{"compound": "In7Rh4Y3", "space_group": "#2", "system": "neutral In_i defect, 28-atom cell", "method": "r2SCAN meta-GGA", "DOS near EF (about ±0.4 eV) [states/eV per atom]": 0.475}
{"compound": "MgSn4Se5", "space_group": "C2/m", "system": "I substituting for Se (site 2 of 3), 1 in 15", "method": "HISS", "DOS near EF (about ±0.4 eV) [states/eV per atom]": 0.124}
{"compound": "Ag9Ga2Sn16", "space_group": "#8", "system": "close pair", "method": "optPBE-vdW", "DOS near EF (about ±0.4 eV) [states/eV per atom]": 0.404}
{"compound": "C3Ga2N3V8", "space_group": "#164", "method": "DFT (PBEsol)", "DOS near EF (about ±0.4 eV) [states/eV per atom]": 0.601}
{"compound": "Co6FeP4", "space_group": "#187", "system": "neutral V_P defect (9-fold site), 33-atom cell", "method": "DFT (PBEsol)", "remark": "not the ground state", "DOS near EF (about ±0.4 eV) [states/eV per atom]": 0.949, "spin polarization around the Fermi energy [%]": -44.14, "net magnetic moment of the simulation cell (spin only) [μ_B]": 12.21, "highest spin magnetic moment among all atomic sites [μ_B]": 2.797}
{"compound": "AlCoIrTi", "space_group": "#99", "system": "neutral V_Co defect, 32-atom cell", "method": "HSE06 hybrid DFT", "remark": "doubtful: the cells may be in different spin or electronic states, so their differences needn't come from the stated change", "DOS near EF (about ±0.4 eV) [states/eV per atom]": 0.219, "net magnetic moment of the simulation cell (spin only) [μ_B]": 5.423}
{"compound": "In3Ir", "space_group": "#63", "system": "neutral V_In defect (12-fold site), 24-atom cell", "method": "r2SCAN meta-GGA", "DOS near EF (about ±0.4 eV) [states/eV per atom]": 0.402}
{"compound": "AgCu8Se6", "space_group": "#148", "method": "HSE06 hybrid DFT", "DOS near EF (about ±0.4 eV) [states/eV per atom]": 0.413}
{"compound": "V2NAs", "space_group": "P63/mmc", "method": "LDA (VWN)", "DOS near EF (about ±0.4 eV) [states/eV per atom]": 0.792}
{"compound": "D03-ordered triiron aluminide", "system": "Ag_Al defect, 12.5% Ag", "method": "HSE06 hybrid DFT", "DOS near EF (about ±0.4 eV) [states/eV per atom]": 0.376, "spin polarization around the Fermi energy [%]": -34.45, "net magnetic moment of the simulation cell (spin only) [μ_B]": 64.75, "highest spin magnetic moment among all atomic sites [μ_B]": 2.971}
{"compound": "N4Nb2VZr", "space_group": "#25", "method": "OFR2", "DOS near EF (about ±0.4 eV) [states/eV per atom]": 0.405}
{"compound": "Ag4Al3Cu", "space_group": "#10", "method": "HSE06 hybrid DFT", "DOS near EF (about ±0.4 eV) [states/eV per atom]": 0.220}
{"compound": "Hf5Si3", "space_group": "#193", "method": "optB86b-vdW", "DOS near EF (about ±0.4 eV) [states/eV per atom]": 0.494}
{"compound": "Ba3Cu2Fe2O5Se2", "space_group": "I4/mmm", "method": "AM05", "remark": "not the ground state", "DOS near EF (about ±0.4 eV) [states/eV per atom]": 0.397, "spin polarization around the Fermi energy [%]": -22.55, "highest spin magnetic moment among all atomic sites [μ_B]": 3.259}
{"compound": "ordered ZrPtGa0.5Al0.5", "space_group": "#187", "system": "neutral V_Al defect, 36-atom cell", "method": "DFT (PBEsol)", "DOS near EF (about ±0.4 eV) [states/eV per atom]": 0.619}
{"compound": "Fe4MnO8Zn", "space_group": "#216", "system": "neutral H_i defect, 28-atom cell", "method": "r2SCAN meta-GGA", "DOS near EF (about ±0.4 eV) [states/eV per atom]": 0.299, "spin polarization around the Fermi energy [%]": -33.75, "net magnetic moment of the simulation cell (spin only) [μ_B]": 49, "highest spin magnetic moment among all atomic sites [μ_B]": 4.239}
{"compound": "SrRh2Ga2", "space_group": "Cmme", "system": "Si substituting for Ga (4-fold site), 1 in 12", "method": "r2SCAN meta-GGA", "DOS near EF (about ±0.4 eV) [states/eV per atom]": 0.393}
{"compound": "MAX-phase CGaTi2", "system": "vanadium on the gallium site, 12.5% V", "method": "r2SCAN meta-GGA", "DOS near EF (about ±0.4 eV) [states/eV per atom]": 0.450, "spin polarization around the Fermi energy [%]": 5.22, "net magnetic moment of the simulation cell (spin only) [μ_B]": 2.998, "highest spin magnetic moment among all atomic sites [μ_B]": 2.271}
{"compound": "Al4Co2CuRu", "space_group": "#12", "system": "Ir_Co defect, 1 in 8", "method": "r2SCAN meta-GGA", "DOS near EF (about ±0.4 eV) [states/eV per atom]": 0.343}
{"compound": "nickel disilicide", "space_group": "#225", "system": "Co_Si defect, 1 in 32", "method": "AM05", "DOS near EF (about ±0.4 eV) [states/eV per atom]": 0.296}
{"compound": "β-zirconium monosilicide", "space_group": "#63", "system": "Pt_Si defect, 1 in 12", "method": "r2SCAN+rVV10", "DOS near EF (about ±0.4 eV) [states/eV per atom]": 0.415}
{"compound": "C2GaGeTa4", "space_group": "#187", "method": "DFT (PBEsol)", "DOS near EF (about ±0.4 eV) [states/eV per atom]": 0.387}
{"compound": "Ag2HfS6Ti2", "space_group": "#162", "method": "SCAN", "DOS near EF (about ±0.4 eV) [states/eV per atom]": 0.566}
{"compound": "AlGa2Ge5Ti4", "space_group": "#5", "system": "Hf_Ti defect (12-fold site), 1 in 16", "method": "r2SCAN+SOC", "DOS near EF (about ±0.4 eV) [states/eV per atom]": 0.417}